DFT results

Crystal, Space group, Case, Theory, Remark, Result
cubic Co2Al3Si, Fd-3m, "neutral carbon interstitial, 24-atom simulation cell", r²SCAN, -, maximum host-atom displacement Δr_max 0.070 Å
tetragonal SrHfO3, -, "tantalum-for-strontium substitution, site fraction 1/8", MACE-MPA-0 (machine-learned potential), -, substitution energy 6.4 eV
hexagonal Mn4ZnGaC2, P-6m2, "neutral vacancy on the gallium sublattice, 32-atom simulation cell", HISS, -, electronic density of states near the Fermi level (within about 0.4 eV) 0.292 states/eV per atom; spin polarization near the Fermi level -5.03 %; total magnetic moment per cell 48.6 μB; max. atomic spin moment ms 3.258 μB
SrNi4O8, R-3m, "S substituting for Ni (site 1 of 2), 1 in 8", r²SCAN, -, electronic density of states near the Fermi level (within about 0.4 eV) 0.288 states/eV per atom; spin polarization near the Fermi level 32.49 %; total magnetic moment per cell 5.762 μB; max. atomic spin moment ms 1.698 μB
monoclinic ordered In0.625Al0.375Sb, Cm, "neutral aluminum self-interstitial, 48-atom simulation cell, with respect to the elemental phases", MACE-MPA-0 (machine-learned potential), -, defect formation enthalpy ΔHf 1.5 eV
monoclinic V3Se4(110) surface, C2/m, 12.8 Å thick layer, PBEsol, not the ground state, surface energy γ 1.0 J/m2
rhombohedral LiLa2FeO6, R-3, "bismuth-for-iron substitution, site fraction 1/4", vdW-DF-C09, not the ground state, total magnetic moment per cell 9 μB; max. atomic spin moment ms 2.261 μB
monoclinic Zr7TaC4N4, Pm, -, TM, -, electronic density of states near the Fermi level (within about 0.4 eV) 0.318 states/eV per atom
trigonal Ta2NbCN2, P3m1, -, PET-OMat-S (machine-learned potential), -, E_f -0.9 eV atom⁻¹
ZrV2Ga4, I4/mmm, "(101) surface, 4.0 Å film", r²SCAN+D3(BJ)-ATM, -, vacuum work function 4.7 eV
trigonal AuCu5Sn3Bi3, P3m1, -, PBEsol, -, electronic density of states near the Fermi level (within about 0.4 eV) 0.389 states/eV per atom
monoclinic Sc5SbSe5, C2/m, -, r²SCAN+SOC, -, electronic density of states near the Fermi level (within about 0.4 eV) 0.378 states/eV per atom